Calculated properties

According to evGW0, As₂SrZn₂ [No. 164] has a calculated band gap of 1.34 eV.